Calculated properties

According to PW91, Sr2HfZrO6 [I4/m] has a formation energy of -3.5 eV/atom.